Computed values

* ordered In0.25Al0.75P (space group P-43m), substitutional Na on the Al site, an ordered alloy: r2SCAN meta-GGA nearest-neighbor Na-P distance (charge state +1) 2.72 angstrom, off-centre displacement of the Na atom at charge +1 0.23 angstrom, nearest-neighbor Na-P distance (charge state -1) 2.62 angstrom, off-centre displacement of the Na atom at charge -1 0.17 angstrom, nearest-neighbor Na-P distance (charge state -2) 2.61 angstrom, off-centre displacement of the Na atom at charge -2 0.03 angstrom